DFT results

## F-doped InGaZnO4 (R3m, 1.56% of O sites, 7.7×10²⁰ cm⁻³), crystal with Ga and Zn in separate layers, periodic array of neutral dopants, site beside 1 Ga and 3 Zn, at the undoped r2SCAN lattice, site symmetry 3m
r2SCAN meta-GGA results
remark: not checked against measurements; another form is close in energy, and other methods may prefer it
average distance from F to its nearest neighbors: 2.195 Å
shortest nearest-neighbour bond length at the fluorine atom: 2.117 Å
maximum F–ligand bond length: 2.429 Å
F displacement from the substitutional site: 0.24 Å
average bond length of the replaced host atom before doping: 1.988 Å
direction-averaged linear strain of the lattice at zero stress: 0.171 %